Computed values

Crystal & Space group & System & Functional & Remark & Mean electron mass [m_e] \\
\hline
SnZn2O3 & Cm & - & RPBE & - & 0.44 \\
Na$_{2}$TaNbO$_{6}$ & P4/mmm & - & DFT (PBE) & doubtful & 0.41 \\
CdZn$_{4}$Se$_{5}$ & I$\bar{4}$m2 & - & r2SCAN meta-GGA & - & 0.11 \\
AgGaSeTe & Cc & -1.2% biaxial strain in the (001) plane & GLLB-SC & - & 0.07 \\